rutile (TiO₂), copper incorporated on the titanium sublattice (Cu_Ti), charge +2, spin 5/2, about C1 symmetry, nucleus: Cu with 6 O at 1.95 to 1.97 Å, part of the defect and with the most spin
functional: r2SCAN on HSE06 geometries
remark: transition-metal guests' couplings missed their lab check; a lower, rearranged state exists; the orbital term is left out, and may be large
b(⁶³Cu) in A∥ = a + 2b: -4.53 MHz

alpha-quartz SiO₂, copper–aluminum complex (Cuᵢ–Al_Si), charge +1, spin 1/2, about C1 symmetry, nucleus: Cu with 3 O at 1.86 to 1.99 Å, part of the defect and with the most spin
functional: PBEsol on HSE06 geometries
remark: transition-metal guests' couplings missed their lab check; the orbital term is left out, and may be large
b(⁶³Cu) in A∥ = a + 2b: -209 MHz